First-principles data

## IrSF, Ni substituting for Ir in a sheet, 1 in 12
PBEsol results
substitutional energy: -0.13 eV

## RuRhCoAl$_3$ (P4mm), Ga-for-Al substitution (next to 4 Rh and 4 Ru), sublattice concentration 1/12
r2SCAN results
substitutional energy: 0.83 eV